Computed values

Compound, System, Method, Shortest C–N bond length at the defect [angstrom]
cubic BN, "(V_{B}–C_{B}) defect complex, Cs geometry, charge q = 0", HSE06 at r²SCAN's lattice, 1.405